{"compound": "MgVF6", "space_group": "R-3", "system": "O substituting for F, 1 in 24", "method": "r²SCAN", "remark": "doubtful: the cells may differ in a second way, such as a distortion that only some of them made, so their differences needn't come from the stated change", "average DOS within approximately ±0.4 eV of the Fermi level [states/eV per atom]": 0.120}